DFT results

## bare monoclinic ZrO2(-111), surface Zr atom (bonded to 6 O, and to S of the adsorbate; 1.1 Å below the adsorbate-free surface's top heavy atom) beside intact adsorbed MeSH, coverage 0.75 per nm²
HSE06 ΔSCF on r2SCAN+rVV10 geometries results
remark: its lab check passed, but had no case like this; at best metastable, as a reacted form is lower; less sure for a transition metal in a compound
Zr 3d5/2 binding energy shift relative to the substrate peak: 0.09 eV